DFT results

Zr2WAu (Fm-3m) by MS-B86bl => average volume per atom 19 A^3/atom
Ti4Fe (I4/m) by r²SCAN-L => average volume per atom 15 A^3/atom
RbSiH2 (C2) by r²SCAN => average volume per atom 24 A^3/atom
MgAgAl4 (C2/m), +1.6% biaxial strain in the (001) plane by HSE => average volume per atom 18 A^3/atom
HfS3 (P21/m) by r²SCAN+rVV10 => average volume per atom 20 A^3/atom
Zr2Co2Sn (Cmmm) by SOGGA => average volume per atom 17 A^3/atom
NH4At (Imm2) by PET-MAD-S 1.6 (machine-learned potential) => average volume per atom 18 A^3/atom
HfSi2GeO8 (Cmm2) by optPBE-vdW => average volume per atom 10 A^3/atom
Cu3AgCl4 (I-42m), -1.6% biaxial strain in the (001) plane by HSEsol => average volume per atom 20 A^3/atom
Ca6Mg2Cu3Ag (I4mm) by BEEF-vdW => average volume per atom 27 A^3/atom
ScPd2In2 (P-3m1) by revTPSS => average volume per atom 20 A^3/atom
CsKScInCl6 (R3) by r²SCAN => average volume per atom 32 A^3/atom